DFT results

Pr8CoGa3 (P63mc) / r²SCAN / Ga 4p PDOS per atom integrated over occupied states: 2.3 / mean energy of the filled gallium 4p states measured from the Fermi level: -1.52 eV
KSrLaBr6 (P-31c) / r²SCAN+rVV10 / NN La–Br separation: 2.94 Å / NN Sr–Br separation: 3.04 Å / NN K–Br separation: 3.26 Å
KBa2NpO5 (Immm) / r²SCAN / spacing between the uppermost valence band and the next one of like spin: 0.30 eV
Cu2Zn7 (P-31m) / r²SCAN / ⟨V_Bader⟩(Cu): 13.0 Å3 / ⟨V_Bader⟩(Zn): 13.3 Å3
Ba6Sn2N (P21/c), 119Sn Mössbauer spectrum / r²SCAN / isomer shift (IS) at the Sn site relative to CaSnO3 or SnO2: 1.92 mm/s / tin quadrupole splitting Δ: 0.33 mm/s / electric field gradient (EFG) Vzz at tin nuclei: -3.48 ×10²¹ V/m² / EFG asymmetry parameter η at the Sn site: 0.95
Ta4AlB10 (P6/mmm) / r²SCAN / Ta 5d PDOS per atom integrated over occupied states: 3.9 / mean energy of the filled tantalum 5d states measured from the Fermi level: -4.89 eV / Al 3p PDOS per atom integrated over occupied states: 1.4 / mean energy of the filled aluminum 3p states measured from the Fermi level: -9.02 eV / B 2p PDOS per atom integrated over occupied states: 2.6 / mean energy of the filled boron 2p states measured from the Fermi level: -6.61 eV
Zr2AuZn (P4/mmm) / r²SCAN / lightness (L*): 76 / redness (a*): 2 / CIELAB b* (+ yellow, − blue): 2 / CIELAB chroma: 3
KCdSnBr5 (C2/c) / r²SCAN+rVV10 / energy above hull (E_hull): 77 meV/atom / energy of cohesion: 2.78 eV/atom / calculated density: 3.90 g/cm3 / E_form (SOC): -1.137 eV/atom
Cs2Li2ThTe4 (C2/m) / r²SCAN+rVV10 / average volume per atom: 36.2 A^3/atom
ScMg14Zn (P4/mmm) / r²SCAN / Sc 3d PDOS per atom integrated over occupied states: 2.3 / mean energy of the filled scandium 3d states measured from the Fermi level: -1.05 eV / Zn 3d PDOS per atom integrated over occupied states: 10 / mean energy of the filled zinc 3d states measured from the Fermi level: -7.52 eV
CsAmS2 (R-3m) / HSE / theoretical minimum direct energy gap: 2.09 eV
C14H15NO (P-1) / r²SCAN+rVV10 shifted to the HSE06 gap / E_onset (direct absorption, α = 1/μm): 4.77 eV / theoretical absorption onset relative to the band gap: 0.11 eV / E_onset (direct absorption, α = 10/μm): 5.60 eV / direct optical absorption coefficient α at λ = 589 nm: 0.00 per μm / theoretical maximum power conversion efficiency of a 0.5 μm thick solar cell from direct absorption: 0.0 %